Computed values

Calculations on IrLaAs in I4₁md with isotropic Eliashberg theory in PBEsol yield a superconducting transition temperature from isotropic Eliashberg theory of 4.5 K. As measured, it has a superconducting temperature of 3.1 K.
Calculations on N₂O₄F₃Cl in Pm with r2SCAN yield a heat of formation of -0.5 eV/atom.
With HSE06, we obtain for GaAg₃Te₂I₂ in P4̄m2 a calculated smallest direct gap of 1.01 eV.
With r2SCAN+rVV10, we obtain for BiAgLiNa in Pbam a magnetic moment of 0.0 μB/atom.